## amorphous Al2O3, reaction Al-O + CH3OH → Al-OCH3 + H-O of one molecule with one Al-O bond, at one 1.81 Å bond picked as typical, with the attacked Al bonded to 4 O, and the leaving O to 4 Al at angles of 105°, 106° and 109° to the bond, with the molecule beside it, before it reacts
r2SCAN+rVV10 results
remark: a learned potential made the glass; other bonds change too
Bader charge on Al at the site of attack: 2.48 e
AIM charge on the departing oxygen atom: -1.70 e
Bader charge on the O atom of the molecule: -1.28 e
Bader effective charge of the H atom that undergoes transfer: 0.65 e